DFT results

Compound; Space group; Case; Method; Remark; Result
Ta3VN4O4; Cm; +3% uniaxial strain along [010], other dimensions held; DFT (PBEsol); -; "strain energy 11.59 meV atom⁻¹; σ_uniaxial (tensile > 0) 9.991 GPa"
GeBi2SeTe3; -; free-standing 2D crystal; DFT (r2SCAN); doubtful; electron affinity 5.0 eV
CaPbZrTiO6; Amm2; -; LDA+U; doubtful; electron effective mass 0.93 mₑ
AgMnGeO4; P6222; -; PBE+U; -; cell volume per atom 13 Å^3/atom
Pb2V2Te5; P-3m1; -; DFT (LDA); -; magnetic moment 0.5 μB/atom
Fe3NiAs4; Pm; -; DFT (LDA); -; E_form -0.3 eV atom⁻¹
VMoN2; P-3m1; uniaxial strain ε = +3% along [0001]; AM05; -; "DOS near EF (about ±0.2 eV) 0.488 states/eV per atom; avg. Fermi velocity vF 4.954 10⁵ m/s"
SiPBr; Ima2; uniaxial strain ε = +2% along [001]; HSE06@PBE; -; calculated Eg (direct) 1.917 eV
Ta5Pt3Si8; Pm; -; DFT (PBEsol); -; cell volume per atom 15 Å^3/atom
TiSn3S4Se4; C2/m; +2.4% uniaxial strain along [001], other dimensions held; PET-OMat-S (machine-learned potential); -; "strain energy 3.165 meV atom⁻¹; σ_uniaxial (tensile > 0) 1.626 GPa"
TiBiFe2O6; R3; -; DFT (PBE); -; "DOS near EF (about ±0.2 eV) 0.711 states/eV per atom; spin polarization ratio near the Fermi energy 20.96 %; maximum spin magnetic moment on a single atom 3.781 Bohr magnetons"
NaMnBi; P4/nmm; -; DFT (PBE); -; electron effective mass 1.22 mₑ
CoCrGe2; P21; -; PET-OMat-S (machine-learned potential); without LO-TO splitting; highest optical phonon frequency at Γ 311 cm⁻¹
CdFeF4; P4/mmm; -; DFT (r2SCAN); -; magnetic moment 0.0 μB/atom
AuCu2Sn; Pmmn; +3.38% shear strain between [001] and [010]; PET-OMAD-S (machine-learned potential); -; "strain energy 1.288 meV atom⁻¹; shear component of the stress tensor 0.607 GPa"
LiNiGaCl6; P-31c; -; DFT (r2SCAN); not the ground state; "mh* (harmonic average over directions) 2.294 mₑ; maximum spin magnetic moment on a single atom 1.613 Bohr magnetons"
WGa3; I4/mmm; -; DFT (PBEsol); -; calculated band-gap energy 0.0 eV
Ti4C3N; Pm-3m; -; DFT (PBE); -; "DOS near EF (about ±0.2 eV) 0.225 states/eV per atom; Voigt–Reuss–Hill shear modulus 194.6 GPa; Young's modulus E in the Hill approximation 466.6 GPa; C11 531.4 GPa; C12 121.9 GPa; C44 188.1 GPa"
InAlPSb; R3m; -; DFT (PBE); -; DOS near EF (about ±0.2 eV) 0.076 states/eV per atom
Cr3Co2ZnO8; R-3m; -; PBE+U; -; "lattice constant a 5.987 Å; lattice constant c 14.62 Å"
Sn3SiGe4; P-43m; (001) in-plane biaxial strain of -1.2%; MACE-MPA-0 (machine-learned potential); -; "strain energy 1.494 meV atom⁻¹; average of the two in-plane principal stresses (tension taken as positive) -0.754 GPa"
Fe6CoPdNi2; P4mm; uniaxial strain ε = -3% along [100]; PET-OMat-S (machine-learned potential); -; cell volume per atom 12 Å^3/atom
Pt3CuAl4; R3; -; PET-OMat-S (machine-learned potential); -; "C44 54.97 GPa; Voigt-Reuss-Hill Poisson ratio ν_VRH 0.342; longitudinal sound velocity vl (polycrystalline) 4.768 km s⁻¹; polycrystalline shear wave velocity 2.335 km s⁻¹; θD from elastic constants 319.6 K"
CoNi3O4; P2/m; uniaxial strain ε = +1.5% along [100]; DFT (PBEsol); -; "maximum spin magnetic moment on a single atom 2.289 Bohr magnetons; strain energy 0.942 meV atom⁻¹; σ_uniaxial (tensile > 0) 2.297 GPa"